First-principles data

Formula	System	Method	Remark	Mass-weighted structural difference ΔQ = (Σ m_i ΔR_i²)^½ between charge states +2 and +1 [amu^½ Å]	max. atomic displacement, +2/+1 [angstrom]
monoclinic HfO2	Hf-site Co, spin-polarized, total moment 3 μB at charge state +2 and 2 μB at charge state +1, not the lowest-energy structure but a metastable one at charge state +2	DD-r2SCAN	the same atoms are lower as another defect; the spin is unsure	3.41	0.16